Computed values

* tetragonal hafnium oxide, (101) face, 11.7 Å film: r2SCAN+D3(BJ)-ATM ionization energy 7.05 eV
* cubic thallium hexachloroplatinate (Tl2PtCl6) [Fm-3m], (111) face, 5.6 Å film: HSE12s ionization energy 7.74 eV
* rhombohedral In4P3Sb [R3m]: OFR2 calculated band-gap energy 0.00 eV
* CaF2-type platinum dialuminide, platinum-site antimony (Sb_Pt), 1 in 16: optB88-vdW (remark: doubtful: it includes the strain energy of another functional's geometry) energy of substitution 2.46 eV
* rhombohedral CoNi3 [R-3m], (11-20) face, 6.1 Å film: HSE06 calculated band-gap energy 0.00 eV
* trigonal Hf5Si3 [P-31m], hafnium-site lanthanum (La_Hf) (15-fold site), 1 in 30: vdW-DF3-opt2 (remark: doubtful: it includes the strain energy of another functional's geometry) energy of substitution 1.30 eV
* GeSi3C3Sn [C2], neutral Sn-on-Si antisite (next to 2 C), 32-atom cell, from the pure elements: HSE06 E_form 2.28 eV
* tetragonal Ti2Co3Al3 [P4mm], neutral aluminum monovacancy (V_Al) (12-fold site), 32-atom cell: GGA-PBEsol density of states within about 0.4 eV of the Fermi energy 0.699 states/eV per atom
* Mg4Pd5Au4 [P-1]: r²SCAN density of states within about 0.4 eV of the Fermi energy 0.329 states/eV per atom
* triclinic ZnVO3 [P-1]: vdW-DF-C09 (remark: doubtful: the gap is so narrow that the bands may be inverted) directional harmonic mean hole mass ⟨1/m_h*⟩⁻¹ 5.225 m0
* tetragonal RhGa3 [P4_2/mnm], (100) face, 6.5 Å film: GGA-PBEsol work function φ 4.39 eV
* Y16Sc3Al5O36 [P1]: r²SCAN bulk modulus 131 GPa
* monoclinic W5MoIr5Cu [Pm], tungsten-site vanadium (site 5 of 5), 1 in 10: GGA-PBEsol energy of substitution -0.36 eV
* In5Al2N2P5 [Imm2], neutral Al vacancy (next to 4 P), 28-atom cell: N12 calculated HOMO-LUMO gap 0.000 eV
* monoclinic Ca3Mg7Zn2 [C2/m], neutral hydrogen interstitial (H_i), 36-atom cell, from the pure elements: HSE06 (remark: doubtful: it includes the strain energy of another functional's geometry) E_form -0.25 eV
* wurtzite-stannite Cu2CdSiS4, cadmium-site cobalt (Co_Cd), 1 in 4: MACE-MPA-0 (machine-learned potential) energy of substitution 1.21 eV
* hexagonal Sc3RuCoAl4 [P-6]: r²SCAN ΔH_f -0.56 eV per atom
* tetragonal Pd2NiAu [P4/mmm], (110) face, 3.9 Å film: HSE06 (remark: doubtful: it includes the strain energy of another functional's geometry) surface energy γ 1.29 J/m2
* rhombohedral MgCd3ZnTe5 [R3m]: GGA-PBEsol m_e* 0.08 m0
* Pd2GeO6, oxygen-site nitrogen (N_O) (next to 2 Ge and 1 Pd) in a sheet, 1 in 30: r²SCAN energy of substitution 3.93 eV
* ScAl2 [P6/mmm], (11-20) surface, 11.1 Å film: mBEEF (remark: doubtful: it includes the strain energy of another functional's geometry) surface energy γ 1.28 J/m2
* trigonal SrCa3Cu4 [P3m1], calcium-site tantalum (Ta_Ca) (site 3 of 3), 1 in 12: r²SCAN density of states within about 0.4 eV of the Fermi energy 0.656 states/eV per atom
* hexagonal AuCoS2 [P6_3/mmc], cobalt-site rhodium (Rh_Co), 1 in 8: HSE06 energy of substitution -0.35 eV
* monoclinic CoNiSi2 [P2_1], (100) face, 13.2 Å film: r²SCAN density of states within about 0.2 eV of the Fermi energy 0.306 states/eV per atom
* ScIn2GaN4 [Cm], Zr substituting for Sc, 1 in 4: HSE06 energy of substitution 1.78 eV
* Ga6AlN7 [I-4m2], C substituting for N (site 2 of 4), 7.14% C: AK13 (remark: doubtful) net magnetic moment of the simulation cell (spin only) 1.003 μB
* MgZnGe4O10 [C2]: ωB97X calculated band-gap energy 9.29 eV
* orthorhombic Ag2In [Pnma], (010) face, 6.3 Å film: HISS calculated band-gap energy 0.00 eV
* Co2Al3 [R-3m], (10-11) surface, 7.1 Å film: r2SCAN+rVV10 net spin moment 0.55 Bohr magnetons per atom
* tetragonal Sc5Rh4Sn [P4/mmm]: PET-OMAD-S (machine-learned potential) V/N 17.4 Å³ per atom
* Sc2S3, Se substituting for S (3-fold site) in a sheet, 1 in 21: LDA CBM depth below vacuum 5.22 eV
* tetragonal Ca5Ge3 [I4/mcm], neutral calcium monovacancy (V_Ca) (4-fold site), 32-atom cell, Ge-rich: PET-OMat-S (machine-learned potential) E_form 0.75 eV